Q: What does r2SCAN give for ABW-type RbAlSiO4?
A: The mean Bader basin volume (Rb) is 26.9 Å³, the mean Bader basin volume (Al) is 3.5 Å³, the mean Bader basin volume (Si) is 2.7 Å³ and the mean Bader basin volume (O) is 18.2 Å³.

Q: What does r2SCAN give for TiNbAu (P21/m)?
A: The mean Bader basin volume (Ti) is 11.6 Å³, the mean Bader basin volume (Nb) is 18.7 Å³ and the mean Bader basin volume (Au) is 21.5 Å³.

Task: estimate the r2SCAN result for MgRhGa4 (No. 51).
Answer: mean Bader basin volume (Mg) 7.0 Å³, mean Bader basin volume (Rh) 20.6 Å³ and mean Bader basin volume (Ga) 18.4 Å³

Task: estimate the r2SCAN result for BaMgO2 (P4/nmm).
Answer: mean Bader basin volume (Ba) 23.6 Å³, mean Bader basin volume (Mg) 4.7 Å³ and mean Bader basin volume (O) 16.0 Å³

Q: What does r2SCAN give for LaHfZrN3 (P21/m)?
A: The mean Bader basin volume (La) is 18.7 Å³, the mean Bader basin volume (Hf) is 12.4 Å³, the mean Bader basin volume (Zr) is 12.5 Å³ and the mean Bader basin volume (N) is 13.4 Å³.

Task: estimate the r2SCAN result for YPtAl2 (Pnma).
Answer: mean Bader basin volume (Y) 15.8 Å³, mean Bader basin volume (Pt) 36.3 Å³ and mean Bader basin volume (Al) 11.9 Å³

Task: estimate the r2SCAN result for RbGdMo2O8 (No. 164).
Answer: mean Bader basin volume (Rb) 26.8 Å³, mean Bader basin volume (Gd) 15.1 Å³, mean Bader basin volume (Mo) 11.6 Å³ and mean Bader basin volume (O) 20.1 Å³

Q: What does r2SCAN give for SrGeOS (Pbcm)?
A: The mean Bader basin volume (Sr) is 18.5 Å³, the mean Bader basin volume (Ge) is 20.3 Å³, the mean Bader basin volume (O) is 15.3 Å³ and the mean Bader basin volume (S) is 33.1 Å³.

Q: What does r2SCAN give for Ni2RuIr2 (Immm)?
A: The mean Bader basin volume (Ni) is 10.3 Å³, the mean Bader basin volume (Ru) is 12.5 Å³ and the mean Bader basin volume (Ir) is 15.3 Å³.

Q: What does r2SCAN give for Mg16HfAl12 (R3m)?
A: The mean Bader basin volume (Mg) is 8.2 Å³, the mean Bader basin volume (Hf) is 23.2 Å³ and the mean Bader basin volume (Al) is 34.2 Å³.

Task: estimate the r2SCAN+rVV10 result for KCuS (No. 62).
Answer: mean Bader basin volume (K) 23.2 Å³, mean Bader basin volume (Cu) 24.2 Å³ and mean Bader basin volume (S) 35.6 Å³

Q: What does r2SCAN give for AgIn (No. 12)?
A: The mean Bader basin volume (Ag) is 20.1 Å³ and the mean Bader basin volume (In) is 21.6 Å³.

Task: estimate the r2SCAN+rVV10 result for RhBi3 (No. 62).
Answer: mean Bader basin volume (Rh) 18.5 Å³ and mean Bader basin volume (Bi) 29.8 Å³

Q: What does r2SCAN give for Pd6ZnAs (No. 123)?
A: The mean Bader basin volume (Pd) is 15.3 Å³, the mean Bader basin volume (Zn) is 11.3 Å³ and the mean Bader basin volume (As) is 15.0 Å³.

Task: estimate the r2SCAN result for PdCuGa4 (I4/mcm).
Answer: mean Bader basin volume (Pd) 17.9 Å³, mean Bader basin volume (Cu) 13.6 Å³ and mean Bader basin volume (Ga) 15.9 Å³

Q: What does r2SCAN give for YNiRuB2 (No. 119)?
A: The mean Bader basin volume (Y) is 14.2 Å³, the mean Bader basin volume (Ni) is 11.7 Å³, the mean Bader basin volume (Ru) is 16.1 Å³ and the mean Bader basin volume (B) is 11.2 Å³.

Task: estimate the r2SCAN result for Mg3MnRh3 (No. 166).
Answer: mean Bader basin volume (Mg) 5.9 Å³, mean Bader basin volume (Mn) 14.5 Å³ and mean Bader basin volume (Rh) 27.5 Å³

Q: What does r2SCAN give for Pd4Cu4Zn (I4/mmm)?
A: The mean Bader basin volume (Pd) is 15.6 Å³, the mean Bader basin volume (Cu) is 11.4 Å³ and the mean Bader basin volume (Zn) is 10.9 Å³.

Q: What does r2SCAN give for double perovskite Ba2LuSbO6?
A: The mean Bader basin volume (Ba) is 22.4 Å³, the mean Bader basin volume (Lu) is 11.3 Å³, the mean Bader basin volume (Sb) is 8.7 Å³ and the mean Bader basin volume (O) is 13.6 Å³.

Q: What does r2SCAN give for NiPt3 (No. 44)?
A: The mean Bader basin volume (Ni) is 10.4 Å³.

Task: estimate the r2SCAN+rVV10 result for SnSbP (Cm).
Answer: mean Bader basin volume (Sn) 26.5 Å³, mean Bader basin volume (Sb) 30.4 Å³ and mean Bader basin volume (P) 23.6 Å³

Q: What does r2SCAN give for YAg4Si2 (No. 65)?
A: The mean Bader basin volume (Y) is 15.9 Å³, the mean Bader basin volume (Ag) is 18.4 Å³ and the mean Bader basin volume (Si) is 18.5 Å³.

Task: estimate the r2SCAN result for FePt3O8 (P63mc).
Answer: mean Bader basin volume (Fe) 8.2 Å³, mean Bader basin volume (Pt) 12.6 Å³ and mean Bader basin volume (O) 11.8 Å³

Q: What does r2SCAN give for La2Pd2Ga (No. 12)?
A: The mean Bader basin volume (La) is 23.8 Å³, the mean Bader basin volume (Pd) is 26.0 Å³ and the mean Bader basin volume (Ga) is 18.7 Å³.

Task: estimate the r2SCAN+rVV10 result for BiSbTe3 (No. 160).
Answer: mean Bader basin volume (Bi) 27.1 Å³, mean Bader basin volume (Sb) 25.9 Å³ and mean Bader basin volume (Te) 38.9 Å³

Task: estimate the r2SCAN result for Na2Li2B2O5 (No. 63).
Answer: mean Bader basin volume (Na) 8.2 Å³, mean Bader basin volume (Li) 3.0 Å³, mean Bader basin volume (B) 1.6 Å³ and mean Bader basin volume (O) 16.7 Å³

Q: What does r2SCAN give for TaCu (Pmmn)?
A: The mean Bader basin volume (Ta) is 16.2 Å³ and the mean Bader basin volume (Cu) is 13.8 Å³.

Task: estimate the r2SCAN result for GdOF (No. 166).
Answer: mean Bader basin volume (Gd) 14.2 Å³, mean Bader basin volume (O) 14.3 Å³ and mean Bader basin volume (F) 12.9 Å³

Q: What does r2SCAN give for Y2RhPd (No. 26)?
A: The mean Bader basin volume (Y) is 15.9 Å³, the mean Bader basin volume (Rh) is 27.8 Å³ and the mean Bader basin volume (Pd) is 27.0 Å³.

Task: estimate the r2SCAN+U result for CsMoP2O7 (P21/c).
Answer: mean Bader basin volume (Cs) 34.4 Å³, mean Bader basin volume (Mo) 12.8 Å³, mean Bader basin volume (P) 2.8 Å³ and mean Bader basin volume (O) 15.8 Å³

Q: What does r2SCAN give for Na3BiSc2Se6 (C2/m)?
A: The mean Bader basin volume (Na) is 9.7 Å³, the mean Bader basin volume (Bi) is 22.6 Å³, the mean Bader basin volume (Sc) is 11.0 Å³ and the mean Bader basin volume (Se) is 36.4 Å³.

Q: What does r2SCAN give for ZnMnS2 (No. 156)?
A: The mean Bader basin volume (Zn) is 13.3 Å³, the mean Bader basin volume (Mn) is 13.7 Å³ and the mean Bader basin volume (S) is 27.5 Å³.